AuTlSe2 (gold thallium selenide) [I-4m2], lattice parameters set to AgTlSe2 values | r2SCAN+D4 | density of states within about 0.2 eV of the Fermi level: 0.617 states/eV per atom | mean Fermi velocity: 4.700 10⁵ m/s